compound, space group, functional, result
La2Co15Al2, R-3m, r²SCAN, average partial charge on lanthanum by Bader partitioning 1.38 e; average partial charge on cobalt by Bader partitioning -0.39 e; average partial charge on aluminum by Bader partitioning 1.54 e
PbTeF6, P21/c, r²SCAN, average partial charge on lead by Bader partitioning 1.66 e; average partial charge on tellurium by Bader partitioning 2.79 e; average partial charge on fluorine by Bader partitioning -0.74 e
Sr2Au5Ga3, P-4m2, r²SCAN, average partial charge on strontium by Bader partitioning 1.47 e; average partial charge on gold by Bader partitioning -0.63 e; average partial charge on gallium by Bader partitioning 0.07 e
Ba4Y2Cu5FeO14, Cmmm, r2SCAN+U, average partial charge on barium by Bader partitioning 1.56 e; average partial charge on yttrium by Bader partitioning 2.25 e; average partial charge on copper by Bader partitioning 1.11 e; average partial charge on iron by Bader partitioning 1.42 e; average partial charge on oxygen by Bader partitioning -1.26 e
MgZn2O3, Immm, r²SCAN, average partial charge on magnesium by Bader partitioning 1.75 e; average partial charge on zinc by Bader partitioning 1.32 e; average partial charge on oxygen by Bader partitioning -1.46 e
YIn(BO3)2, R-3, r²SCAN, average partial charge on yttrium by Bader partitioning 2.34 e; average partial charge on indium by Bader partitioning 2.06 e; average partial charge on boron by Bader partitioning 2.42 e; average partial charge on oxygen by Bader partitioning -1.54 e
SrFe2AsN, Cmcm, r²SCAN, average partial charge on strontium by Bader partitioning 1.42 e; average partial charge on iron by Bader partitioning 0.64 e; average partial charge on arsenic by Bader partitioning -1.16 e; average partial charge on nitrogen by Bader partitioning -1.54 e
LaY2Mg3Ir3, Amm2, r²SCAN, average partial charge on lanthanum by Bader partitioning 1.31 e; average partial charge on yttrium by Bader partitioning 1.64 e; average partial charge on magnesium by Bader partitioning 1.46 e; average partial charge on iridium by Bader partitioning -2.99 e